Calculated properties

| compound | space group | theory | remark | mixing energy relative to AgBO2 and AuBO2 in the C2/c structure [meV/atom] |
|---|---|---|---|---|
| AgAuB2O4 | C2 | PBEsol+D3(BJ) | doubtful: it includes the strain energy of another functional's geometry | -10.61 |